With BEEF-vdW, we obtain for the (100) surface of Fe2Pd3Ni (C2/m) (3.9 Å film) (remark: doubtful: it includes the strain energy of another functional's geometry) a surface energy of 1.67 J/m^2. Calculations on the (100) surface of CrGeO4 (I41md) (9.3 Å film) with HSE03 (remark: doubtful: it includes the strain energy of another functional's geometry) yield a surface energy of 0.87 J/m^2. With SG4, we obtain for a (100)-oriented surface of BaPd2Ag4 (I4/mmm, no. 139) (7.0 Å thick film) (remark: doubtful: it includes the strain energy of another functional's geometry) a surface energy of 0.93 J/m^2. Calculations on a (110)-oriented surface of TaMoO4 (I41md, no. 109) (9.7 Å thick film) with r²SCAN yield a surface energy of 1.36 J/m^2. With GGA-PBEsol, we obtain for a (11-20)-oriented surface of Sc4Pd2AuIn (R-3m, no. 166) (4.7 Å thick film) a surface energy of 1.20 J/m^2. Calculations on a (100)-oriented surface of BaPt2GeBi (P21/m, no. 11) (9.5 Å thick film) with HISS (remark: doubtful: it includes the strain energy of another functional's geometry) yield a surface energy of 0.66 J/m^2. Calculations on a (11-20)-oriented surface of MgLaCuP2 (P3m1, no. 156) (4.1 Å thick film) with HSE yield a surface energy of 0.85 J/m^2. Calculations on a (10-11)-oriented surface of CaZn2Bi2 (P-3m1, no. 164) (7.0 Å thick film) with HSE (remark: doubtful: it includes the strain energy of another functional's geometry) yield a surface energy of 0.24 J/m^2. With HSE, we obtain for a (11-20)-oriented surface of strontium hexafluorogermanate (R-3m, no. 166) (3.6 Å thick film) a surface energy of 0.21 J/m^2. Calculations on a (110)-oriented surface of Au5Cu3 (P4/mmm, no. 123) (6.0 Å thick film) with GGA-PBEsol yield a surface energy of 1.38 J/m^2. Calculations on a (100)-oriented surface of Ti4Co (I4/m, no. 87) (7.0 Å thick film) with HISS (remark: doubtful: it includes the strain energy of another functional's geometry) yield a surface energy of 2.32 J/m^2. With HSE, we obtain for a (100)-oriented surface of Y3Te2Se (I4/mmm, no. 139) (8.4 Å thick film) (remark: doubtful: it includes the strain energy of another functional's geometry) a surface energy of 0.78 J/m^2. Calculations on a (100)-oriented surface of MgAg3ZnGa (P21/m, no. 11) (7.4 Å thick film) with PET-OMat-S (machine-learned potential) yield a surface energy of 0.75 J/m^2. With MACE-MPA-0 (machine-learned potential), we obtain for the (101) surface of Ti4RuPd (P4/mmm) (5.8 Å film) a surface energy of 2.20 J/m^2. Calculations on a (001)-oriented surface of manganese (Pm-3n, no. 223) (11.5 Å thick film) with SevenNet-l3i5 (machine-learned potential) yield a surface energy of 2.63 J/m^2. With LDA, we obtain for a (100)-oriented surface of Ga2Sn2Bi (P4/mbm, no. 127) (12.8 Å thick film) (remark: doubtful: it includes the strain energy of another functional's geometry) a surface energy of 0.47 J/m^2. With PET-MAD-S 1.6 (machine-learned potential), we obtain for a (110)-oriented surface of ScPtAgIn (F-43m, no. 216) (7.0 Å thick film) a surface energy of 1.12 J/m^2. With HISS, we obtain for a (100)-oriented surface of Fe4Co3Pd (I4/mmm, no. 139) (3.8 Å thick film) (remark: doubtful: it includes the strain energy of another functional's geometry) a surface energy of 1.87 J/m^2. With r²SCAN, we obtain for a (10-11)-oriented surface of LiSnAs (R-3m, no. 166) (7.2 Å thick film) (remark: doubtful: it includes the strain energy of another functional's geometry) a surface energy of 0.37 J/m^2. With MACE-MPA-0+D3(BJ) (machine-learned potential), we obtain for a (100)-oriented surface of InAl4PSb4 (I-4, no. 82) (9.6 Å thick film) a surface energy of 0.92 J/m^2. With WC, we obtain for a (0001)-oriented surface of hexagonal C40 titanium disilicide (4.4 Å thick film) (remark: doubtful: it includes the strain energy of another functional's geometry) a surface energy of 2.01 J/m^2. With HSE, we obtain for the (110) surface of MgY2Au (P4/mmm) (5.2 Å film) (remark: doubtful: it includes the strain energy of another functional's geometry) a surface energy of 1.06 J/m^2. Calculations on a (100)-oriented surface of Pt8Ge (I4/mmm, no. 139) (4.1 Å thick film) with HSE (remark: doubtful: it includes the strain energy of another functional's geometry) yield a surface energy of 2.13 J/m^2. Calculations on a (11-20)-oriented surface of MgCd3SeTe3 (P3m1, no. 156) (4.5 Å thick film) with LDA (remark: doubtful: it includes the strain energy of another functional's geometry) yield a surface energy of 0.35 J/m^2.